Calculated properties

[HSE06] tetragonal Al4PAs2Sb in No. 121: calculated energy band gap = 1.82 eV